DFT results

Q: What does PBEsol give for MnFe2Ni3 (C2/m) (-2% uniaxial strain along [100])?
A: The total magnetic moment per atom is 1.25 μ_B/atom.